First-principles data

non-crystalline SiO₂ carrying 4.1 OH per nm² of surface, C atom (in a molecule with no bond to the surface; bonded to H, 2 C and Co; one of 5 alike) of intact adsorbed CoCp(CO)2, coverage 0.69 per nm²
functional: r²SCAN on r²SCAN+rVV10 geometries
remark: one small patch, and a learned potential made the glass; the surface is metastable, as it has a lower form
ground-state q_Bader(C): -0.04 e
QTAIM charge of C in the presence of the core hole, including the hole's charge: -1.23 e
Bader electrons gained by the adsorbate upon core-hole creation (overestimates the charge transfer): 0.06
full span of initial-state C 1s XPS shifts within the set of like atoms (highest − lowest): 0.27 eV

uncovered (0001) face of ruthenium, C atom (in C2H6NSi; bonded to 3 H and N; one of 2 alike) of reacted SiH3(NMe2) (split into C2H6NSi (on Ru) and 3 × H (on Ru)), coverage 0.99 per nm²
functional: r²SCAN on r²SCAN+rVV10 geometries
remark: other products may be lower
ground-state q_Bader(C): 0.32 e